Computed values

Calculations on triclinic hafnium titanium selenide Hf3TiSe8 (P1) with PBEsol yield a ΔE_mix vs. Pca21 HfSe2 and Pca21 TiSe2 of 8.423 meV atom⁻¹.
Calculations on HfTiSe4 (Pc) with sX-LDA (remark: doubtful: it includes the strain energy of another functional's geometry) yield a ΔE_mix vs. Pca21 HfSe2 and Pca21 TiSe2 of 11.38 meV atom⁻¹.